Simulation summary

Within r²SCAN+rVV10 with HSE06 band edges, Sn_Sb in wurtzite InSb (in the growth that favours it most) is found to have a defect formation energy at the valence band maximum (q = 0) of 0.55 eV and a defect formation energy at the valence band maximum (q = -1) of 0.57 eV.
Within r²SCAN+rVV10 with HSE06 band edges, S on Se's site in Bi4(P2Se6)3 (P-1) (site 2i at 0.17 0.78 0.3, in the growth that favours it most) is found to have a defect formation energy at the valence band maximum (q = +1) of -0.10 eV and a defect formation energy at the valence band maximum (q = 0) of -0.03 eV.